Simulation summary

| Crystal | Space group | System | Method | Largest persistent d-electron local moment in the paramagnet [Bohr magnetons] | Largest equal-time local magnetic moment of any d shell [Bohr magnetons] |
|---|---|---|---|---|---|
| hafnium nickel selenide Hf₆NiSe₂ | P31m, trigonal | - | PBEsol+DMFT | 0.070 | 1.067 |
| SbTe | P-3m1, trigonal | Mn dopant on a Sb site (site 1 of 3), 1 in 18 | PBEsol+DMFT | 4.749 | 4.777 |
| V4CP2N | P-3m1 | S substituting for N, 1 in 4 | PBEsol+DMFT | 0.320 | 1.851 |
| cobalt copper oxide CoCuO₃ | R-3, rhombohedral | - | PBEsol+DMFT | 0.557 | 1.471 |